Al₄PSb₃ (R3m) was studied in BLYP, where its formation energy per atom equals -0.5 eV atom⁻¹. Mn₂AgSnS₄ (I4̄2m) was studied in MACE-MPA-0 (machine-learned potential), where its formation energy per atom equals -0.4 eV atom⁻¹. Within r2SCAN+D3(BJ), tetragonal copper cadmium germanium selenide (remark: doubtful: it includes the strain energy of another functional's geometry) is found to have a formation energy per atom of -0.4 eV atom⁻¹. Ag₆Cu (R3̄) was studied in r2SCAN+SOC, where its formation energy per atom equals 0.1 eV atom⁻¹. Within PET-OMat-S (machine-learned potential), HfNi₄S₄ (I4̄2m) is found to have a formation energy per atom of -0.5 eV atom⁻¹. Within r2SCAN+D3(BJ), C₁₀H₁₀I₄N₂Zn (P2₁/c) is found to have a formation energy per atom of -0.2 eV atom⁻¹. Within WC, Cs₂La₂SSe₃ (P3m1) (remark: doubtful: it includes the strain energy of another functional's geometry) is found to have a formation energy per atom of -1.8 eV atom⁻¹. Within DFT-PBEsol, CdHg₄S₂Se₃ (Imm2) is found to have a formation energy per atom of -0.3 eV atom⁻¹.